Calculations on the reaction HfCpCl3 → Hf(C5H5)Cl2* + Cl* (HfCpCl3 = trichloro(cyclopentadienyl)hafnium) at a full inhibitor layer of acetylacetone (enol) (bound by Hacac → C5H7O2* + ½ H2; 2.5 per nm²) on clean (0001) surface of ruthenium (1.57 nm² cell, gas at 10 Pa) with transition-state theory on r2SCAN+rVV10 (remark: not checked against measurements; from a constrained structure, not a true saddle; the inhibitors move aside, over an unknown barrier; the product can fall back, so it assumes a further step that takes 1 s; the top may be a constrained point on the way into the layer; with estimated vibrations) yield a log10 of the net turnover frequency in s⁻¹ at 150 °C, neglecting competing reactions of -12.0, a log10 of the net turnover frequency in s⁻¹ at 250 °C, neglecting competing reactions of -12.5 and a log10 of the net turnover frequency in s⁻¹ at 350 °C, neglecting competing reactions of -12.8.